Calculated properties

Calculations on randomly distributed substitutional Si on Co sites in dicobalt silicide (Co₂Si) in Pnma (18% Co-site defects, equivalent to 12.0 in every 100 lattice sites, spins initialized ferromagnetically, lattice vibrations neglected, direction-averaged) with r²SCAN + Kubo-Greenwood on PBEsol geometries (remark: the host has few or slow carriers, so it may be off severalfold; any ferromagnetism of this host is weak, and may not be real; a cell changed shape, which a film might not allow; this functional tends to overestimate metals' moments) yield a residual resistivity of one spin channel alone (spin parallel to the starting moments) of 280 μΩ cm and a residual resistivity of one spin channel alone (spin antiparallel to the starting moments) of 800 μΩ cm.